{"formula": "SnPb2STe2", "sg": "Imm2", "xc": "r2SCAN", "volume [Å³/atom]": 31.5}
{"formula": "AlMn", "sg": "Pm-3m", "case": "(110) biaxial strain, ε∥ = +1.6%, ε⊥ = 0", "xc": "LDA", "lowest optical phonon at the zone centre (negative if imaginary) [cm⁻¹]": 323.5}
{"formula": "Ag2AuY3", "sg": "P-3m1", "xc": "PBEsol", "phonon-limited resistivity at 300 K [μΩ cm]": 25.3}
{"formula": "CsNO2", "sg": "Cm", "expt.": "CsNO2 (cubic, Pm-3m): formation enthalpy -369.4 kJ/mol, or -0.9571 eV/atom (298 K)", "xc": "HSE06", "formation energy [eV/atom]": -0.93}